Calculated properties

HSE06 on r2SCAN geometries predicts that an O atom (bonded to 1 In, 1 Ga and 1 Zn; 3.31 Å from the defect) at interstitial H (charge -1; as H on metal; nearest metals Zn at 1.6 Å, Zn at 1.8 Å, Ga at 3.0 Å, Zn at 3.4 Å and Zn at 3.4 Å) in a-InGaZnO4 model prepared by cooling at 3 K/ps (remark: such values missed their lab check; a learned potential made the glass; usually not the lowest form at this charge; includes a lasting rearrangement of the glass) has a quadrupole coupling C_Q of ¹⁷O of 4.46 MHz.